According to r²SCAN+rVV10, the reaction O-H* + O-Hf(NEtMe)3* → (O)2Hf(NEtMe)2* + HNEtMe (later ligand exchange; following O-H* + Hf(NEtMe)4 → O-Hf(NEtMe)3* + HNEtMe; the grafted Hf is bonded to one O and one OH of the surface) on α-cristobalite SiO2(101) with 4.9 single Si-OH groups per nm² (1.63 nm² supercell) has a length of the new Hf-O bond in the product of 1.97 Å.

According to r²SCAN+rVV10, the reaction OH* + iPrOH → OiPr* + H2O (iPrOH = isopropanol) on amorphous HfO2 with 6.7 OH per nm² (1.19 nm² cell) (remark: one patch of a glass that a learned potential made) has a length of the new Hf-O bond in the product of 2.00 Å.

At the r²SCAN+rVV10 level, the reaction O-H* + Hf(OtBu)4 → O-Hf(OtBu)3* + tBuOH (Hf(OtBu)4 = tetrakis(tert-butoxo)hafnium) on hydroxylated monoclinic ZrO2(-111), with 4.5 bridging OH per nm² (1.33 nm² cell) shows a length of the new Hf-O bond in the product of 2.06 Å.